Simulation summary

- WO3 (tungsten trioxide) (space group R-3c): DD-r2SCANH calculated band gap 2.06 eV; vs expt.: WO3 (P21/c): band gap = 2.62 eV
- Ba2ZnAg3Sn4 (space group P-4m2): optB88-vdW (remark: doubtful: it includes the strain energy of another functional's geometry) energy of formation -0.42 eV/atom
- La2Mg5Si3 (space group P4mm): BEEF-vdW energy of formation -0.36 eV/atom
- Sr3Sc2O6 (space group I4/mmm): HSE06 lattice constant a 4.061 Å, lattice constant c 20.12 Å, density 4.492 g/cm³, mean distance to the nearest neighbour 2.138 Å
- kyanite (Al2SiO5), -2.4% strain along [100], no Poisson relaxation: r2SCAN+D4 hole mass (harmonic mean over directions) 2.547 m_e
- YIrAgAl5 (space group C2/m), +2% [010] uniaxial strain: LDA density of states within about 0.4 eV of the Fermi level 0.346 states/eV per atom
- In5PAs4 (space group Imm2): r²SCAN density 5.380 g/cm³, mean distance to the nearest neighbour 2.611 Å, lattice constant a 4.293 Å, lattice constant b 21.46 Å, lattice constant c 6.063 Å, mean distance from the In site to its 4 nearest neighbours 2.628 Å
- Cd2Hg2SeTe3 (space group P3m1): r²SCAN energy of formation -0.38 eV/atom
- HfTiV2N4 (space group Pmm2), +1.6% [001] uniaxial strain: PET-OMat-S (machine-learned potential) volume 10.0 Å³/atom
- Ti2ReS3Se3 (space group Cm): HSE06 (remark: doubtful: it includes the strain energy of another functional's geometry) energy of formation -0.99 eV/atom
- SnGe3Si10 (space group R3m), -2% biaxial strain in the (0001) plane: GFN1-xTB (tight binding) density of states within about 0.4 eV of the Fermi level 0.122 states/eV per atom
- Pt7Al (space group Fm-3m), at 4 GPa: r2SCAN+SOC volume 14.8 Å³/atom
- NbRu2Ni3Al4 (space group P4mm): SevenNet-0 (machine-learned potential) bulk modulus 194 GPa
- BaAgNiAl5 (space group C2/m): r²SCAN lattice constant a 8.364 Å, lattice constant b 10.21 Å, lattice constant c 8.348 Å, density 4.684 g/cm³, mean distance to the nearest neighbour 2.562 Å, β of the conventional cell 119.3 °
- Sr6CSeCl6 (space group P4/mmm): r2SCAN0 calculated smallest direct gap 0.629 eV
- Co2Ag3Cu3 (space group Amm2), +4.5% [010]/[001] shear strain: MACE-MPA-0 (machine-learned potential) energy relative to the unstrained cell 5.660 meV/atom, shear stress 2.824 GPa